Compound; Symmetry; Theory; Magnetization M [μB/atom]
BaSc2(SeO3)4; P-1; r2SCAN; 0.00
UNiAs2; P4/nmm; r2SCAN; 0.00
cuprostibite (dicopper antimonide); -; r2SCAN; 0.00
Cs2PdI6; I4/mmm; HSEsol; 0.00
CsCuMgS2; I-4m2; HSE06; 0.00
Ag3SbSe2S2; C2; r²SCAN+rVV10; 0.00
S2O5F2; P-421c; r²SCAN+rVV10; 0.00
La2Rh2Au; P4/mbm; r2SCAN; 0.00